* NbMo3Co3 (P-6m2): PET-OMat-S (machine-learned potential) cell volume per atom 14 A^3/atom
* intermetallic AuCuNi₃Sn₂ (No. 8): DFT-PBEsol cell volume per atom 15 A^3/atom
* intermetallic FePd₃ (No. 139): DFT-PBEsol cell volume per atom 14 A^3/atom
* intermetallic CuSnBi (No. 216): DFT-r2SCAN cell volume per atom 24 A^3/atom
* intermetallic AuCu₂Al₃ (No. 123): DFT-PBEsol cell volume per atom 14 A^3/atom
* zirconium titanium telluride (ZrTiTe₃) (No. 11): DFT-PBEsol cell volume per atom 25 A^3/atom
* MgZn₂SSe₂ (No. 156): DFT-r2SCAN cell volume per atom 23 A^3/atom
* Ta3Nb3Ga2N2 (Cm): DFT-HSE06 cell volume per atom 14 A^3/atom
* CsNaPo (P4/nmm): DFT-PBEsol cell volume per atom 42 A^3/atom
* titanium ruthenium iron carbide (TiRu₂FeC) (No. 12): DFT-r2SCAN cell volume per atom 12 A^3/atom
* Ta₄SnC₂P (No. 187): DFT-PBEsol cell volume per atom 14 A^3/atom
* intermetallic Ca₃La₂ (No. 166): DFT-PBEsol cell volume per atom 38 A^3/atom